Simulation summary

Within B3LYP-D4/C-PCM with no outer waters, [Zn(C5H8NO2)(H2O)4]⁺ in aqueous solution (octahedral, singlet, ligand bound by 1 amine N and 1 carboxyl O; ligand, in any protonation state: L-prolinate) is found to have a Zn–O_carboxyl bond distance of 2.058 angstrom, a Zn–N(amine) bond length of 2.108 angstrom, a shortest zinc–water bond length of 2.153 angstrom and a d_max(Zn–OH2) of 2.195 angstrom.
Within HSE06 hybrid DFT, a vacant Hf site (Va_Hf) in ordered Hf0.5Zr0.5O2 (Pc, No. 7) (ordered phase of the alloy, minimum-energy defect configuration at each q) (remark: not checked against measurements) is found to have an E(4−/2−) - E_VBM of 1.96 eV, a dε(-2/-4)/dP, referenced to the VBM of 17 meV/GPa and a pressure coefficient of the energy separation from the (-2/-4) level up to the CBM of -6 meV/GPa.
Within transition-state theory on rev-vdW-DF2//r2SCAN+rVV10, WF6 adsorbed on Cu2O(100) with 5.6 bridging OH per nm² (a model of copper's native oxide) (1.43 nm² cell) (remark: not checked against measurements) is found to have a log10 of the molecular desorption rate constant in s⁻¹ at 150 °C of 12.9.
Within B2GP-PLYP-D3(BJ)//ωB97X-D3(BJ), the gas-phase dissociative electron attachment e⁻ + RuCpMe → RuMe + Cp⁻ (remark: not checked against measurements) is found to have a 0 K thermochemical threshold energy of 2.34 eV.
NiSi(001)-Si (MnP prototype), flat clean surface (termination whose next layer down is (Si) at a depth of 0.93 Å, minimal surface unit cell) was studied in LAK + Boltzmann transport (remark: the same calculation in r2SCAN missed its lab check on pure metals), where its diffuse scattering fraction 1 - p (0 for specular scattering) equals 0.213, its excess resistivity × film thickness per surface, thick-film limit, mean over current directions equals 3.82 μΩ cm nm, its excess resistivity × film thickness per surface, thick-film limit, for current flow along [010] equals 5.91 μΩ cm nm, its excess resistivity × film thickness per surface, thick-film limit, for current flow along [100] equals 1.71 μΩ cm nm, its complement of the specularity parameter, 1 - p, before structural relaxation (0 for specular scattering) equals 0.217 and its surface-scattering contribution to the resistivity–thickness product per surface, thick-film limit, for fully diffuse scattering (p = 0) equals 17.95 μΩ cm nm.
One Ne atom in fluorosilicate glass (SiOF) with 7 atomic percent fluorine (model composition Si36F8O68) (min.-energy site, 1 cell, d(center–nearest atom) = 3.19 Å in pristine glass, min. contact d(Ne···O) = 3.19 Å) was studied in r2SCAN+rVV10 (remark: not checked against measurements; the glass is a bond-switching model), where its solution energy (relative to the free gas, negative if bound) equals -0.15 eV and its zero-point energy (ZPE) contribution to the energy of solution equals 0.01 eV.
Within DD-PBE0, N on O's site in amorphous In-Zn oxide (In:Zn = 1:1) (remark: a learned potential made the glass; not checked against measurements, and a related check on crystals missed) is found to have an intersite standard deviation of the energy change on filling the oxygen vacancy (per ½N2 consumed, vacant site charge 0, filled site charge -1, ε_F at the CBM) of 0.34 eV and an intersite standard deviation of the energy change on filling the oxygen vacancy (per ½N2 consumed, vacant site charge +2, filled site charge -1, ε_F at the CBM) of 0.57 eV.
t-phase Hf0.5Zr0.5O2 (space group P42/nmc) with 12.5 cation% Lu and 12.5 cation% Ta (zero stress, one Hf12Zr12Lu4Ta4O64 special quasirandom structure (SQS)) was studied in HSE06 hybrid DFT (remark: not checked against measurements), where its mean high-frequency relative permittivity equals 4.56.
Within r2SCAN+rVV10//rev-vdW-DF2, an adlayer of Cp on Si-terminated tetragonal WSi2(112) (surface cell area 1.66 nm²) (remark: not checked against measurements) is found to have an average formation energy per adsorbed species at 0.6 per square nanometre, relative to CH4 and H2 in the gas phase of 5.45 eV, an average formation energy per adsorbed species at 1.2 per square nanometre, relative to CH4 and H2 in the gas phase of 5.46 eV, an average formation energy per adsorbed species at 1.8 per square nanometre, relative to CH4 and H2 in the gas phase of 5.64 eV, an average formation energy per adsorbed species at 2.4 per square nanometre, relative to CH4 and H2 in the gas phase of 5.68 eV, an average formation energy per adsorbed species at 3.0 per square nanometre, relative to CH4 and H2 in the gas phase of 5.77 eV and an average formation energy per adsorbed species at 3.6 per square nanometre, relative to CH4 and H2 in the gas phase of 5.78 eV.
I atom transfer from adsorbed SiF2I to the Si-terminated NiSi2(111) surface, leaving SiF2* was studied in r2SCAN+rVV10//rev-vdW-DF2 (remark: the same calculation in rev-vdW-DF2 missed its lab check), where its intrinsic activation energy of the surface step, from the adsorbed reactant equals 0.72 eV.
gaseous ZnCl(OPh)⁻ (doublet, anion of: chloro(phenoxo)zinc) was studied in ωB97X-D3(BJ), where its net atomic charge of zinc in the Hirshfeld scheme equals 0.12 e, its net atomic charge of chlorine in the Hirshfeld scheme equals -0.47 e, its Hirshfeld charge on the phenoxo ligand equals -0.65 e, its unpaired spin population on zinc from Hirshfeld analysis equals 0.83, its unpaired spin population on chlorine from Hirshfeld analysis equals 0.10 and its Hirshfeld spin population on the phenoxo ligand equals 0.07.
HfSi (hafnium silicide) (Pnma, No. 62) (0.2 at.% Si-rich) was studied in RPBE + dilute-defect thermodynamics (remark: the same calculation in r2SCAN missed its lab check on diffusion in compounds), where its E_a,eff for V_Si-mediated diffusion along [001] at 300 °C (formation + migration) equals 6.70 eV, its Q_eff ∥ c (300 °C, Hf antisite-vacancy pair, formation + migration) equals 13.18 eV and its effective activation energy of Si interstitial diffusion along the c axis at 300 °C (formation + migration) equals 4.53 eV.
the aqueous equilibrium [Ru(H2O)6]²⁺ ⇌ [Ru(OH)(H2O)5]⁺ + H⁺ was studied in PBE0-D3(BJ)/SMD//B3LYP-D4 with no outer waters and a literature proton hydration energy (remark: the same calculation in ωB97M-V/SMD missed its lab check; the method's mean absolute error on like measurements is 4.1 log units), where its pK_a at 25 °C equals 10.9.
Within ωB97M-V/C-PCM//B3LYP-D4, the aqueous cleavage of the Si-O bond of Si(OSiH3)F2-OSiH3 (a cluster model of SiO2) by water (helped by H3PO4) (3 further explicit waters, etchant at 1 mol/L, an alternative to the lowest path found, associative path) (remark: this method missed its lab check) is found to have an overall free-energy barrier ΔG‡ (25 °C, largest climb from the reactants or any earlier minimum) of 78.5 kJ/mol.
the gas-phase reaction Ga(OiPr) → Ga(OH) + propene was studied in transition-state theory on PBE0-D3(BJ) (remark: not checked against measurements), where its log10 k∞ (s⁻¹) at 200 °C equals -15.0, its log10 k∞ (s⁻¹) at 300 °C equals -9.9 and its log10 k∞ (s⁻¹) at 400 °C equals -6.4.
Interstitial Ir in alpha-quartz SiO2 (P3221) (net spin 0 μB at charge -1 and 1 μB at charge -2, in a metastable form at charge -1) was studied in HISS (remark: this method missed its lab check), where its E(2−/−) - E_VBM equals 6.86 eV and its E_CBM - E(2−/−) equals 2.11 eV.